DFT results

| crystal | case | theory | remark | isotropic ¹⁷⁷Hf hyperfine coupling a [MHz] | axial ¹⁷⁷Hf hyperfine coupling b (A∥ = a + 2b) [MHz] |
|---|---|---|---|---|---|
| monoclinic HfO₂ | hydrogen–fluorine complex (Hᵢ–F_{O}), charge +1, spin 1/2, on the O site with 3 Hf at a mean 2.08 Å, about C1 symmetry, nucleus: Hf with 7 O at 2.05 to 2.27 Å, 5.66 Å from the atom with the most spin | HSE06 | hardly checked against measurements for such a metal; this charge is never the stable one; the orbital term is left out, and may be large; the isotropic part lacks core polarization | 16.2 | -0.40 |